First-principles data

crystal	space group	system	method	result
HgZn4Se2Te3	R3m	+2.4% uniaxial strain along [11-20], other dimensions held	Stillinger-Weber (force field)	wavenumber of the lowest-lying optical phonon at the Brillouin zone centre (negative if imaginary) 29.05 cm⁻¹
orthorhombic Al3As2GaP2	Pmm2	-	GGA-PBEsol	wavenumber of the lowest-lying optical phonon at the Brillouin zone centre (negative if imaginary) 77.12 cm⁻¹; mean κ_lat (T = 300 K) 32.31 W m⁻¹ K⁻¹; mean κ_lat of the monoisotopic crystal at T = 300 K 32.62 W m⁻¹ K⁻¹
InTaF6	Fm-3m	-	SevenNet-l3i5 (machine-learned potential)	wavenumber of the lowest-lying optical phonon at the Brillouin zone centre (negative if imaginary) 37.06 cm⁻¹
tetragonal NbWRu6Si4 (niobium tungsten ruthenium silicide)	I4/mmm	uniaxially strained by +0.5% along [001]	PET-OMAD-S (machine-learned potential)	wavenumber of the lowest-lying optical phonon at the Brillouin zone centre (negative if imaginary) 54.37 cm⁻¹